Computed values

A pair made of an interstitial N atom and Ti substituting for Si in 4H-silicon carbide (lowest-energy configuration for each charge state) was studied in HSE06 (remark: a charge isn't stable at this strain; not checked against measurements), where its CTL (0/-1) referenced to the valence band edge, -2% in-plane biaxial strain on (001) equals 0.816 eV.

Within HSE06, B on Al's site next to Ca on Al's site in wurtzite AlN [P63mc] (in its lowest form at each charge) (remark: it may have changed its form; not checked against measurements) is found to have a CTL (0/-1) referenced to the valence band edge, -2% in-plane biaxial strain on (001) of 1.589 eV.

Within HSE06, a pair made of Sn substituting for Hf and Ba substituting for Hf in monoclinic hafnium oxide (lowest-energy configuration for each charge state) (remark: the supercell may bias an open shell's anisotropy; it may have changed its form; not checked against measurements) is found to have a CTL (-1/-2) referenced to the valence band edge, -2% in-plane biaxial strain on (001) of 1.851 eV.